Simulation summary

compound  symmetry  case  method  remark  result
InGa2N3  I-4m2, no. 119  biaxially strained by -1% in the (001) plane  CHGNet 0.3.0 (machine-learned potential)  -  energy difference ΔE with respect to the unstrained lattice 0.928 meV/atom; average in-plane stress (σ_xx + σ_yy)/2 (tensile > 0) -1.206 GPa
CuIn4GaS8  F-43m  -1% biaxial strain in the (111) plane  PET-OMAD-S (machine-learned potential)  -  energy difference ΔE with respect to the unstrained lattice 1.792 meV/atom; average in-plane stress (σ_xx + σ_yy)/2 (tensile > 0) -1.454 GPa
4H-ZnS  -  biaxially strained by +1.6% in the (0001) plane  MACE-MPA-0+D3(BJ) (machine-learned potential)  -  energy difference ΔE with respect to the unstrained lattice 4.819 meV/atom; average in-plane stress (σ_xx + σ_yy)/2 (tensile > 0) 2.411 GPa
Co2GeSi  P2_1, no. 4  under uniaxial strain of -1% in the [010] direction  PBE  -  energy difference ΔE with respect to the unstrained lattice 0.853 meV/atom; σ_uniaxial (tensile > 0) -2.319 GPa
Ba3Ti2SnO9  Cmm2, no. 35  under uniaxial strain of +2.4% in the [010] direction  PBEsol  -  energy difference ΔE with respect to the unstrained lattice 5.880 meV/atom; σ_uniaxial (tensile > 0) 6.081 GPa
ZrO2  P4_2/nmc, no. 137  biaxially strained by +3.6% in the (001) plane  PBE  -  energy difference ΔE with respect to the unstrained lattice 45.06 meV/atom; average in-plane stress (σ_xx + σ_yy)/2 (tensile > 0) 16.80 GPa
LiAgCl2  R-3m, no. 166  under uniaxial strain of -1.6% in the [1-100] direction  optB88-vdW  -  energy difference ΔE with respect to the unstrained lattice 0.468 meV/atom; σ_uniaxial (tensile > 0) -0.496 GPa
K8LiAlP4  C2/m, no. 12  biaxially strained by +1% in the (010) plane  PBE  -  energy difference ΔE with respect to the unstrained lattice 0.568 meV/atom; average in-plane stress (σ_xx + σ_yy)/2 (tensile > 0) 0.281 GPa
SnGeO4  Cmmm  +0.75% shear strain between [010] and [001]  SevenNet-0 (machine-learned potential)  -  energy difference ΔE with respect to the unstrained lattice 0.132 meV/atom; τ 0.503 GPa
NaAuTe  P6_3/mmc, no. 194  under uniaxial strain of -0.5% in the [0001] direction  vdW-DF  -  energy difference ΔE with respect to the unstrained lattice 0.051 meV/atom; σ_uniaxial (tensile > 0) -0.105 GPa
NaLiNb2O6  R3  -1.6% biaxial strain in the (0001) plane  PBE  -  energy difference ΔE with respect to the unstrained lattice 6.211 meV/atom; average in-plane stress (σ_xx + σ_yy)/2 (tensile > 0) -4.807 GPa
GeSi3C4  Cm, no. 8  [001], [010] shear strain component = +4.5%  PBEsol  -  energy difference ΔE with respect to the unstrained lattice 12.55 meV/atom; τ 8.244 GPa
HfWO4  Pc  +0.5% biaxial strain in the (001) plane  MACE-MPA-0 (machine-learned potential)  -  energy difference ΔE with respect to the unstrained lattice 0.477 meV/atom; average in-plane stress (σ_xx + σ_yy)/2 (tensile > 0) 1.369 GPa
NaAlH4  I41/a  -1.5% biaxial strain in the (001) plane  PBE+D3  -  energy difference ΔE with respect to the unstrained lattice 1.058 meV/atom; average in-plane stress (σ_xx + σ_yy)/2 (tensile > 0) -0.776 GPa
HfSiC2  P63mc  +1.5% biaxial strain in the (0001) plane  LDA  -  energy difference ΔE with respect to the unstrained lattice 6.059 meV/atom; average in-plane stress (σ_xx + σ_yy)/2 (tensile > 0) 5.012 GPa
L12-ordered Cu3Ag  -  biaxially strained by -2% in the (001) plane  EAM (force field)  -  energy difference ΔE with respect to the unstrained lattice 4.794 meV/atom; average in-plane stress (σ_xx + σ_yy)/2 (tensile > 0) -3.047 GPa
PbIn2O4  Ama2, no. 40  [001], [010] shear strain component = +1.5%  PBEsol  -  energy difference ΔE with respect to the unstrained lattice 0.141 meV/atom; τ 0.166 GPa
YScTa2O8  C2  +0.5% biaxial strain in the (001) plane  PBE  -  energy difference ΔE with respect to the unstrained lattice 0.289 meV/atom; average in-plane stress (σ_xx + σ_yy)/2 (tensile > 0) 1.094 GPa
ZnCNi3  Pm-3m, no. 221  +3% (001) biaxial strain, out-of-plane dimension fixed  MACE-MPA-0 (machine-learned potential)  -  energy difference ΔE with respect to the unstrained lattice 23.33 meV/atom; average in-plane stress (σ_xx + σ_yy)/2 (tensile > 0) 10.90 GPa
BaPbSn2O6  Amm2, no. 38  +1% (001) biaxial strain, out-of-plane dimension fixed  r2SCAN  -  energy difference ΔE with respect to the unstrained lattice 3.171 meV/atom; average in-plane stress (σ_xx + σ_yy)/2 (tensile > 0) 3.554 GPa
MoS2  -  sheet, +0.5% biaxial strain in its plane  MACE-MPA-0+D3(BJ) (machine-learned potential)  -  energy difference ΔE with respect to the unstrained lattice 0.693 meV/atom; mean normal membrane stress (tension positive) 0.717 N/m
Hf2VCN2  Immm, no. 71  biaxially strained by -1.2% in the (001) plane  PET-MAD-S 1.6 (machine-learned potential)  -  energy difference ΔE with respect to the unstrained lattice 5.063 meV/atom; average in-plane stress (σ_xx + σ_yy)/2 (tensile > 0) -6.338 GPa
SnGe  Imm2, no. 44  +2% strain along the [010] axis, no transverse cell relaxation  GFN1-xTB (tight binding)  -  energy difference ΔE with respect to the unstrained lattice 3.276 meV/atom; σ_uniaxial (tensile > 0) 1.888 GPa
Mo7Ag  C2/m, no. 12  biaxially strained by +2% in the (001) plane  PET-OMat-S (machine-learned potential)  -  energy difference ΔE with respect to the unstrained lattice 13.40 meV/atom; average in-plane stress (σ_xx + σ_yy)/2 (tensile > 0) 6.577 GPa
Ga3AlN4  Pm  +1.5% shear strain between [010] and [001]  MACE-MPA-0 (machine-learned potential)  -  energy difference ΔE with respect to the unstrained lattice 0.825 meV/atom; τ 1.545 GPa
GeSi2N4  P21/m  -3% biaxial strain in the (001) plane  PBEsol  doubtful  energy difference ΔE with respect to the unstrained lattice 27.55 meV/atom; hole conductivity effective mass (directional harmonic mean) 1.392 m_0
BaTiO3  Amm2  +2% uniaxial strain along [010]  MACE-MPA-0 (machine-learned potential)  -  energy difference ΔE with respect to the unstrained lattice 2.472 meV/atom; σ_uniaxial (tensile > 0) 2.797 GPa
Ga2AlN3  Cc, no. 9  biaxially strained by -3% in the (001) plane  PET-MAD-S 1.6 (machine-learned potential)  -  energy difference ΔE with respect to the unstrained lattice 31.08 meV/atom; average in-plane stress (σ_xx + σ_yy)/2 (tensile > 0) -15.78 GPa
CoCu5Sn6  P-3m1, no. 164  under uniaxial strain of +2% in the [1-100] direction  PET-OMat-S (machine-learned potential)  -  energy difference ΔE with respect to the unstrained lattice 1.389 meV/atom; σ_uniaxial (tensile > 0) 1.095 GPa
HfTi3O8  Pmmm, no. 47  under uniaxial strain of +0.8% in the [010] direction  PET-OMAD-S+D3(BJ) (machine-learned potential)  -  energy difference ΔE with respect to the unstrained lattice 0.814 meV/atom; σ_uniaxial (tensile > 0) 3.075 GPa
GeCrTe3  -  nanosheet, biaxial in-plane strain ε = +3.2%  MACE-MPA-0+D3(BJ) (machine-learned potential)  -  energy difference ΔE with respect to the unstrained lattice 17.39 meV/atom; mean normal membrane stress (tension positive) 2.000 N/m
Cd2Hg2S2TeSe  Pm, no. 6  +2.4% strain along the [001] axis, no transverse cell relaxation  MACE-MPA-0+D3(BJ) (machine-learned potential)  -  energy difference ΔE with respect to the unstrained lattice 3.459 meV/atom; σ_uniaxial (tensile > 0) 1.589 GPa